Within LAK on r2SCAN geometries, InGaZnO4 in the R3m structure with 11.1% Re occupancy of the Zn positions (dopant density 1.4×10²¹ cm⁻³) (Ga/Zn layered crystal (distinct Ga and Zn layers), neutral dopant superlattice, pristine r2SCAN lattice constants, dopant site symmetry 1, without spin-orbit coupling) (remark: not checked against measurements; another form is close in energy, and other methods may prefer it) is found to have a Re character of the CBM of 15 % and an Ec(minority spin) − Ec(majority spin) of -0.291 eV.